First-principles data

When NiCoAl (F-43m) (-1.5% biaxial strain in the (001) plane) is calculated with DFT-PBEsol, the D(E) averaged from about 0.2 eV below to about 0.2 eV above EF is 1.562 states/eV per atom, the average Fermi velocity is 1.641 10⁵ m/s, the spin polarization P close to the Fermi level is -65.65 % and the maximum atom-resolved spin moment is 0.698 Bohr magnetons.